DFT results

Compound  Space group  System  Functional  Remark  k_L (300 K, defect conc. 1e17 cm⁻³) [W/(m K)]  κ_lat(300 K) at a defect concentration of 1×10¹⁸ cm⁻³ [W/(m K)]  Phonon contribution to the thermal conductivity at 300 K with 1 × 10¹⁹ defects per cm³ [W/(m K)]  Lattice contribution to the thermal conductivity at 300 K with 1 × 10²⁰ defects per cm³ [W/(m K)]
4H-SiC  P63mc  Al on the C site, polytype 4H, site C_h, q = -1, carrier scattering excluded, direction-averaged  PBEsol (partly with r2SCAN force constants) + T-matrix and Boltzmann transport  the same calculation in r2SCAN missed its lab check on dopants that give free carriers; the defect's scattering is probably a little low; from a small supercell, whose images affect the defect strongly  423  408  330  184